Simulation summary

MoO2(acac)2 adsorbed on Mo(110) precovered with 11.4 Si per nm², 1.75 nm² cell, acac: acetylacetonate | r²SCAN+rVV10//rev-vdW-DF2 (remark: the same calculation in rev-vdW-DF2 missed its lab check on clean surfaces; an adsorbed state may be short-lived; it binds differently on the clean surface) | change in adsorption energy from the clean surface (positive if weaker) 2.76 eV
Au5K3Tl (space group Imma), r²SCAN geometry, a < c < b setting | PBEsol + Boltzmann transport with a constant mean free path (remark: the same calculation in r2SCAN missed its lab check) | ordinary weak-field Hall coefficient at 295 K (negative if electron-like) (field along a) -24.3 ×10⁻¹⁰ m³/C | ordinary weak-field Hall coefficient at 295 K (negative if electron-like) (field along b) -13.8 ×10⁻¹⁰ m³/C | ordinary weak-field Hall coefficient at 295 K (negative if electron-like) (field along c) -6.36 ×10⁻¹⁰ m³/C | ordinary weak-field Hall coefficient at 295 K (negative if electron-like) (averaged over directions) -14.8 ×10⁻¹⁰ m³/C
As6Ir7Mg4 (space group Im-3m), cell and coordinates from the r²SCAN meta-GGA | r²SCAN + Boltzmann transport with a constant mean free path (remark: not checked against measurements) | transverse orbital magnetoresistance Δρ/ρ (averaged over three axes, with field times mean free path at 100 T nm) 4.3 % | transverse orbital magnetoresistance Δρ/ρ (averaged over three axes, with field times mean free path at 1000 T nm) 57 % | longitudinal orbital magnetoresistance Δρ/ρ (averaged over three axes, with field times mean free path at 100 T nm) 2.4 % | longitudinal orbital magnetoresistance Δρ/ρ (averaged over three axes, with field times mean free path at 1000 T nm) 27 %
CH3C(CH2)CH3 adsorbed on Al/Ni-terminated NiAl(110) | detailed balance with unit sticking on rev-vdW-DF2 (remark: this method missed its lab check on binding energies) | log10 of the desorption rate constant in s⁻¹ (200 °C) 11.0 | log10 of the desorption rate constant in s⁻¹ (300 °C) 11.7 | log10 of the desorption rate constant in s⁻¹ (400 °C) 12.2
a-Si3N4 surface bearing 4.3 NH2 groups and 4.3 NH groups per nm², bis(ethylcyclopentadienyl)ruthenium adsorbed on a full inhibitor layer of HCOOH (bound by HCOOH + NH2* → CHO2* + NH3; 4.3 per nm²), less one molecule per cell,, surface cell area 1.16 nm² | optB88-vdW//r²SCAN+rVV10 (remark: not checked against measurements; crowded by its periodic images; one patch of a glass that a learned potential made; the slab has a lower form) | molecular adsorption energy (negative if bound) -1.27 eV
a-InGaZnO4 (low density, 4.75 g/cc), In atom (bonded to 6 O; to 5 O without the defect; 3.86 Å from the defect) at an O vacancy (charge 0; the missing O was bonded to 1 In and 3 Zn; nearest metals Zn at 1.6 Å, In at 1.6 Å, Zn at 2.3 Å, Zn at 3.0 Å and Zn at 3.1 Å) | r2SCAN (remark: such values missed their lab check, which had only other elements; a learned potential made the glass; includes a lasting rearrangement of the glass) | quadrupole coupling C_Q of ¹¹⁵In 287 MHz | field-gradient asymmetry η 0.50
the reaction TaNCl3* → TaCl3* + N* on N-terminated ε-TaN(10-11) | harmonic transition-state theory on RPBE//rev-vdW-DF2 (remark: the saddle is mainly another motion than the bond's breaking) | log10 of the forward rate constant in s⁻¹ (200 °C) -6.1 | log10 of the forward rate constant in s⁻¹ (300 °C) -2.9 | log10 of the forward rate constant in s⁻¹ (400 °C) -0.6 | log10 of the backward rate constant in s⁻¹ (300 °C, per site at unit coverages) 4.8
scandium-doped wurtzite AlN (33.3% of cation sites), σ = 0, single SQS configuration, Al32Sc16N48 | r²SCAN+rVV10 | mean Bader charge of Al 2.49 e | mean Bader charge of Sc 1.88 e | mean Bader charge of N -2.29 e
monoclinic hafnium dioxide, Ru(i) defect, total magnetic moment 2 μB for q = +4 and 1 μB for q = +3 | r2SCAN (remark: an unsure charge correction; the host also self-traps holes; such barriers missed their lab check, and real ones can be far lower) | classical capture barrier from the configuration-coordinate curves (hole capture at charge +3) 0.06 eV | Marcus capture barrier (hole capture at charge +3) 0.06 eV
a-Ta2O5 (4.7 OH/nm²), reaction [C2H3O2]H* + Ru(EtCp)2 → [C2H3O2]Ru(EtCp)* + EtCpH (Ru(EtCp)2 = bis(ethylcyclopentadienyl)ruthenium) at a full inhibitor layer of acetic acid (bound by AcOH + OH* → C2H3O2* + H2O; 3.9 per nm²), less one molecule per cell,, surface cell area 1.27 nm² | r²SCAN+rVV10 (remark: not checked against measurements; one patch of a glass that a learned potential made; the slab has a lower form) | reaction energy (from the separated reactants to the adsorbed products) -0.23 eV | reaction energy (from the separated reactants to the separated products) 0.83 eV
corundum (aluminium oxide), Sb(Al) defect, in the q = +2 charge state | r2SCAN | on-site force constant of Sb (softest direction) 43.2 eV/Å² | on-site force constant of Sb (intermediate direction) 48.6 eV/Å² | on-site force constant of Sb (stiffest direction) 48.6 eV/Å²
hydrogen interstitial in a-Ga2O3, in charge state +1, bonded as H–O(Ga)2 with O–Ga distances 1.86, 1.95 Å, next O 2.25 Å from H | r2SCAN (remark: a learned potential made the glass; this method's wavenumbers just missed their lab check) | harmonic O-H stretch wavenumber 3676 cm-1 | O-H bond length 0.970 Å | Bader charge of H 0.60 e
alpha-quartz silicon dioxide, Sn(Si)-As(Si) pair, charge +1, atom: O with 1 As at 1.67 Å and 1 Sn at 2.00 Å, 1.7 Å from the defect | HSE06 ΔSCF on r²SCAN geometries (remark: such values missed their lab check) | core-level O 1s binding-energy shift (relative to the perfect crystal) 1.54 eV
amorphous mixed oxide of indium, gallium and zinc in the atomic proportions 1:1:2, In atom (bonded to 5 O and 1 H; to 5 O without the defect; 2.22 Å from the defect) at an O vacancy holding one H (charge +1; as H on metal; the missing O was bonded to 1 In, 1 Ga and 2 Zn; nearest metals Zn at 1.9 Å, Ga at 1.9 Å, In at 2.2 Å, Zn at 2.4 Å and In at 3.4 Å) | r2SCAN (remark: not checked against measurements; a learned potential made the glass; without the cell's charged background, about 0.2 eV higher per unit of positive charge; with the core hole its sign may differ) | initial-state In 1s binding-energy shift (relative to its element's mean in the defect-free film) 0.15 eV | initial-state In 1s binding-energy shift (relative to the same atom without the defect) 0.08 eV
reaction Ru(C2H4)Cp(CO)2* → RuCp(CO)2* + C2H4* on Ru(10-11) | RPBE//rev-vdW-DF2 (remark: this method puts whole depositions too far uphill; a ligand is bound by another atom than usual) | reaction energy (each species adsorbed separately) -0.22 eV
one Ta atom on substrate-free monolayer 1H-MoTe2 with one vacant Mo site, activated state for permeation through the membrane | r²SCAN+rVV10 | distance from the sheet's mid-plane 2.20 Å | Bader charge of Ta 1.06 e | Hirshfeld moment of Ta 1.62 μB | net spin moment 3 μB | shortest Ta-Te distance 2.58 Å | deformation energy of the sheet 1.44 eV